Calculations on NiGaSn (F-43m) with SevenNet-l3i5 (machine-learned potential) yield a vL (polycrystal) of 3.893 km s⁻¹, a transverse wave speed cT in a polycrystalline solid of 1.654 km s⁻¹ and a ΘD (elastic) of 212.7 K. Calculations on K4CdAsP (R3m, rhombohedral) with LDA yield a vL (polycrystal) of 3.478 km s⁻¹, a transverse wave speed cT in a polycrystalline solid of 1.855 km s⁻¹ and a ΘD (elastic) of 190.5 K. Calculations on In6PSb4As (C2) with PBEsol yield a vL (polycrystal) of 3.736 km s⁻¹, a transverse wave speed cT in a polycrystalline solid of 2.019 km s⁻¹ and a ΘD (elastic) of 211.9 K. With PBEsol, we obtain for CdYAl4 (Immm, orthorhombic) a vL (polycrystal) of 5.370 km s⁻¹, a transverse wave speed cT in a polycrystalline solid of 2.989 km s⁻¹ and a ΘD (elastic) of 368.5 K. With PBEsol, we obtain for CaMgScAg3 (I4/mmm, tetragonal) a vL (polycrystal) of 3.663 km s⁻¹, a transverse wave speed cT in a polycrystalline solid of 1.462 km s⁻¹ and a ΘD (elastic) of 180.3 K. With PBEsol, we obtain for W2NbC2Si (Amm2, orthorhombic) a vL (polycrystal) of 5.842 km s⁻¹, a transverse wave speed cT in a polycrystalline solid of 2.780 km s⁻¹ and a ΘD (elastic) of 402.4 K. With PET-OMat-S (machine-learned potential), we obtain for Mn2FeAl (F-43m, cubic) a vL (polycrystal) of 6.089 km s⁻¹, a transverse wave speed cT in a polycrystalline solid of 3.767 km s⁻¹ and a ΘD (elastic) of 544.8 K. With PET-OMAD-S (machine-learned potential), we obtain for Y2PtCd (Fm-3m, cubic) a vL (polycrystal) of 3.856 km s⁻¹, a transverse wave speed cT in a polycrystalline solid of 1.932 km s⁻¹ and a ΘD (elastic) of 229.5 K.